First-principles data

| crystal | case | method | Ge-Cl distance at the transition state (a bond that the reaction forms) [Å] | Ge-H distance at the transition state (a bond that the reaction forms) [Å] | chlorine–hydrogen separation in the transition state for the bond that breaks [Å] | TS bond distance of the Ge–Ge bond cleaved in the reaction [Å] | lower bound on the magnitude of the TS imaginary frequency [cm-1] |
|---|---|---|---|---|---|---|---|
| Ge(111), with one H on each top Ge atom | etch step (*Ge)2GeCl2 + HCl(g) → (*Ge)GeCl3 + *GeH (HCl breaking the Ge-Ge back bond; once the site has reacted with 1 HCl), 1.25 nm² cell | r2SCAN+rVV10 | 2.56 | 1.83 | 1.56 | 3.04 | 775 |